Computed values

hydroxylated monoclinic ZrO2(-111), with 4.5 bridging OH per nm², Cl atom (bonded to Zr of the surface; accepting an H bond from O) of reacted SiHCl3 (split into Cl2HSi (on O and Zr) and Cl (on Zr)), coverage 0.75 per nm² by r2SCAN+rVV10 (remark: other products may be lower) → Cl(adsorbate)-Zr(surface) bond distance 2.66 Å, H-to-acceptor distance in the hydrogen bond received from oxygen 2.53 Å, height z (z = 0 at the top heavy atom of the adsorbate-free surface) 0.6 Å